DFT results

reconstructed clean β-Si₃N₄(0001), recoil ejection of Si from the surface, kick 50° from the outward normal at a random open azimuth to the Si atom, which has 3 Si-N bonds to the surface and lies 0.66 Å below the highest atom, 1.50 nm² cell at 0 K; r2SCAN molecular dynamics (remark: not checked against measurements); estimated residual outward kinetic energy of SiN after escape, for a recoil energy of 22.33 eV 0.63 eV; estimated residual outward kinetic energy of SiN after escape, for a recoil energy of 23.01 eV 1.17 eV; outward E_kin of Si after escape (estimate for 29.36 eV recoil) 4.20 eV
amorphous InGaZnO4 of low density (4.75 g/cm³), O atom (bonded to 2 In, 1 Ga and 1 Zn; 3.53 Å from the defect) at two interstitial H from a split H2 (charge 0; as one H on metal and a hydroxyl; the metals nearest to either H are Zn at 1.9 Å, In at 1.9 Å, Ga at 2.4 Å, In at 2.5 Å and Zn at 3.2 Å); r²SCAN (remark: such values missed their lab check; a learned potential made the glass); C_Q (e²qQ/h) of ¹⁷O 1.85 MHz; electric field gradient asymmetry parameter 0.23
a-In-Zn-O (cation ratio In:Zn = 1:2), In atom (bonded to 5 O; 3.12 Å from the defect) at an O vacancy holding one H (charge -1; as H on metal; the missing O was bonded to 2 In and 2 Zn; nearest metals In at 1.9 Å, Zn at 2.1 Å, Zn at 2.1 Å, In at 2.2 Å and Zn at 3.5 Å); r²SCAN (remark: not checked against measurements; a learned potential made the glass; it may ionize in a larger cell; metals trap two of the electrons, and in HSE06 such forms are almost never as stable as charge +1; without the cell's charged background, about 0.2 eV higher per unit of positive charge; with the core hole its sign may differ); In 1s XPS binding energy shift (initial-state approximation) referenced to the mean of all In sites in the defect-free film 0.22 eV; defect-induced initial-state shift in the In 1s binding energy of the same atom 0.07 eV
gas-phase dissociation Cu(nacnac)(SMe2) → Cu(nacnac) + Me2S, nacnac: N,N'-dimethyl-2,4-pentanediiminato; B2GP-PLYP-D3(BJ)//ωB97X-D3(BJ) (remark: not checked against measurements); energy required to break the bond at T = 0 K 1.03 eV
hydroxylated monoclinic ZrO₂ (-111) with a bridging OH density of 4.5 nm⁻², reaction O-H* + AlCl3 → O-AlCl2* + HCl (first ligand exchange), 1.33 nm² cell; r2SCAN+rVV10 (remark: not checked against measurements; includes a rearrangement of the surface); E_ads before reaction (negative = bound) -3.72 eV
monoclinic HfO₂ (No. 14), complex formed by a Sn dopant on a Hf site and a W dopant on a Hf site, charge -2, spin 1, about C1 symmetry, nucleus: O with 1 W at 1.99 Å, 1 Hf at 2.04 Å and 1 Sn at 2.28 Å, 1.99 Å from the atom with the most spin; HSE; ¹⁷O HFC principal value Aii (lowest in magnitude) 0.91 MHz; ¹⁷O principal hyperfine coupling constant (middle by magnitude) 4.57 MHz; ¹⁷O principal hyperfine coupling constant (largest in magnitude) -5.26 MHz; core contribution to the ¹⁷O Fermi contact term 1.70 MHz
amorphous Al2O3 on amorphous InGaZnO4, O atom (bonded to 3 Ga at 1.87 to 1.95 Å; 3.5 Å from the defect's centre; 3.9 Å into the amorphous InGaZnO4 from the interface) at N on O's site with added H (charge 0; 0.7 Å into the amorphous InGaZnO4 from the interface) in a stack; HSE (remark: one small model of the interface; includes a wider rearrangement of the stack); q_O (IAO, ground state) -0.79 e
wurtzite AlN co-doped with Ca (16.7% of cation sites) and Sn (16.7% of cation sites), stress-free, one quasi-random Al32Ca8Sn8N48 cell, lowest unconstrained path found for polarization reversal in 48 formula units; r2SCAN+rVV10 (remark: not checked against measurements); barrier height for polarization switching 62.6 meV per formula unit
BN (No. 216), complex formed by a Si dopant on a B site and a missing B atom, charge 0, spin 1, about Cs symmetry, nucleus: B with 4 N at 1.53 to 1.58 Å, 1.53 Å from the atom with the most spin, mean of 2 alike; DD-PBE0 on HSE06 geometries; a_iso(¹¹B) -9.51 MHz; ¹¹B anisotropic hyperfine constant b (A∥ = a + 2b) 1.56 MHz; e²qQ/h for ¹¹B 0.32 MHz; net unpaired spin inside the atomic Voronoi polyhedron -0.005 electrons
bare Mo(110), one impact of a neutral 5 eV F atom, incident along the normal, on a line that passes 0.87 Å from Mo at the top and 0.84 Å from Mo 2.1 Å below the top, slab at 0 K; r2SCAN+rVV10 on r2SCAN geometries (remark: not checked against measurements; one trajectory, not a mean); ΔE_final of the relaxed F-holding slab and everything that left it, at rest, relative to the untouched slab plus free F -5.04 eV
4H-SiC, complex formed by a B dopant on a Si site and a Ge dopant on a Si site, 4H polytype, charge 0, spin 1/2, on the hexagonal site of Si and the hexagonal site of Si, about C1 symmetry, nucleus: Ge with 4 C at 1.96 to 1.98 Å, part of the defect, 3.66 Å from the atom with the most spin; r2SCAN on HSE06 geometries (remark: the isotropic part lacks core polarization); ⁷³Ge isotropic HF parameter a 1.09 MHz; b(⁷³Ge) (hyperfine tensor with A∥ = a + 2b) -0.05 MHz
polar o-Hf₀.₅Zr₀.₅O₂ with 6.25% of the cations replaced by Lu and 1.56% of the O sites left vacant as compensation, (111) film at +2% biaxial strain, one quasi-random Hf15Zr15Lu2O63 cell, lowest unconstrained path found for polarization reversal in 32 formula units; HSE06 on r2SCAN+rVV10 geometries; computed band gap Eg (at the transition state) 5.33 eV
α-quartz SiO₂, complex formed by a Mg dopant on a Si site and K at an interstitial site, charge 0, spin 1/2, about C1 symmetry, nucleus: O with 1 Si at 1.61 Å, 1 Mg at 2.03 Å and 1 K at 2.43 Å, 2.37 Å from the atom with the most spin; HSE (remark: HSE06, which gave the structure, may spread the hole too far); ¹⁷O HFC principal value Aii (lowest in magnitude) -21.1 MHz; ¹⁷O principal hyperfine coupling constant (middle by magnitude) -22.0 MHz; ¹⁷O principal hyperfine coupling constant (largest in magnitude) -189 MHz; core contribution to the ¹⁷O Fermi contact term 46.0 MHz
a-In-Ga-O (cation ratio In:Ga = 2:1), In atom (bonded to 6 O; 3.77 Å from the defect) at an O vacancy holding two H (charge +2; as one H on metal and a hydroxyl; the missing O was bonded to 1 In and 2 Ga; nearest metals Ga at 2.0 Å, Ga at 2.1 Å, In at 2.4 Å, In at 3.0 Å and Ga at 3.7 Å); r²SCAN (remark: not checked against measurements; a learned potential made the glass; without the cell's charged background, about 0.2 eV higher per unit of positive charge; with the core hole its sign may differ); In 1s XPS binding energy shift (initial-state approximation) referenced to the mean of all In sites in the defect-free film 0.72 eV; defect-induced initial-state shift in the In 1s binding energy of the same atom 0.14 eV
gas-phase abstraction Ir(acac)3 + OH → Ir(CH3C(O)CHC(CH2)O)(acac)2 + H2O, acac: acetylacetonate; r2SCAN-D4//ωB97X-D3(BJ) (remark: the same calculation in ωB97M-V missed its lab check on transition metals' reaction enthalpies); heat of reaction ΔH at 298 K -111.8 kJ/mol
N₂H₄(ads) → NH₂NH(ads) + H(ads) on Rh(211) with 1.7 nm⁻² of preadsorbed hexafluoroacetylacetonate, 1.78 nm² cell, hfac: hexafluoroacetylacetonate; RPBE//rev-vdW-DF2 (remark: the layer has a lower arrangement that the search missed; the barrier may be too high, as the path starts above the reactants' lowest state; the layer rearranges into a higher form than its reference, and a lower one may exist; the search may have missed a lower arrangement of the layer; the clean surface's cell may differ in width); ETS(covered) − ETS(clean), both relative to the gas phase 0.33 eV
amorphous Al₂O₃ with 7.2 OH groups/nm², O atom (bonded to C and Si; accepting an H bond from O) of intact adsorbed SiPh(OMe)3, coverage 0.45 per nm²; r2SCAN ΔSCF on r2SCAN+rVV10 geometries (remark: not checked against measurements; one small patch, and a learned potential made the glass; the surface is metastable, as it has a lower form); core-level O 1s binding-energy shift (relative to O bonded to C and Si in gaseous SiPh(OMe)3) 0.42 eV; initial-state part of the O 1s shift (relative to O bonded to C and Si in gaseous SiPh(OMe)3) 1.32 eV; final-state (screening) part of the O 1s shift (relative to O bonded to C and Si in gaseous SiPh(OMe)3) -0.90 eV
atomic H adsorbed on Al-terminated RuAl(100) precovered with 2.5 acac per nm², 1.61 nm² cell, acac: acetylacetonate; rev-vdW-DF2 (remark: this method missed its lab check on clean surfaces; the clean surface's cell may differ in width); adsorption energy relative to that on the clean surface (positive = destabilized) -0.09 eV
amorphous phase of In-Ga-Zn-O with 2:1:3 cation stoichiometry, O atom (bonded to 4 In; 2.91 Å from the defect) at interstitial H (charge +1; as a hydroxyl; nearest metals Zn at 2.4 Å, Zn at 2.4 Å, In at 2.5 Å, In at 2.6 Å and In at 2.7 Å); r²SCAN (remark: such values missed their lab check; a learned potential made the glass); C_Q (e²qQ/h) of ¹⁷O -0.83 MHz; electric field gradient asymmetry parameter 0.73
zinc-blende GaAs (F-43m), Ga on As's site next to interstitial H, in its lowest form at each charge; r²SCAN; lowest principal value of the force dipole tensor at defect charge q = 0 (positive when it dilates the crystal) 0.5 eV; middle principal value of the elastic dipole tensor Pij at q = 0 (positive = expands the crystal) 7.4 eV; largest principal value of the elastic dipole tensor in charge state 0 (positive for lattice expansion) 7.5 eV
substitutionally Si-doped MgZnO₂ (Pmc21, 12.5% of Zn sites, 2.6×10²¹ cm⁻³), ordered alloy, periodic array of neutral dopants, at the undoped r2SCAN lattice, site symmetry m, no spin-orbit coupling; LAK on r2SCAN geometries (remark: not checked against measurements; the host is distorted throughout the cell); folding-corrected conduction band slope dE/dk relative to the undoped band's, at the energy one electron per dopant would fill up to 0.78; spectral weight of the unfolded conduction band at the hypothetical EF for n = N_dopant 63 %; Si character of the conduction band at the Fermi level corresponding to one electron per dopant 2.7 %; projection of the pristine host conduction band onto the atom the dopant replaces, at the Fermi energy assuming one electron per dopant 4.0 %
polar orthorhombic (Pca21) HfO2 with Gd on 6.25% of the cation sites and compensating vacancies on 1.56% of the O sites, (001) film at 0% biaxial strain, one quasi-random Hf30Gd2O63 cell, uniform polarization reversal through the tetragonal structure; DFT-LDA (remark: not checked against measurements); barrier height for polarization switching 65.3 meV per formula unit; end-point energy difference of the switching path (final minus initial) at fixed dopant arrangement 21.4 meV per formula unit; spontaneous polarisation along c, taken as half the switched charge 51.5 μC/cm²
W on Ga's site with added F near the interface of amorphous HfO2 on amorphous InGaZnO4, 2.8 Å into the amorphous InGaZnO4 from interface 1; HSE (remark: one site in one model; its depth differs with its charge; not checked against measurements); energy released on binding a free F atom, with the defect in charge state +2 both before and after 4.23 eV
molecular O₂ at an interstitial site in a-Ga-Zn-O (Ga:Zn atomic ratio 2:1), mean over sites beside voids, Fermi level at the conduction band minimum, against O2 gas; HSE (remark: a learned potential made the glass; not checked against measurements, and a related check on crystals missed; without dispersion); defect formation energy E^f[X^q] for q = 0 0.72 eV; defect formation energy E^f[X^q] for q = -1 -0.28 eV; defect formation energy E^f[X^q] for q = -2 -1.13 eV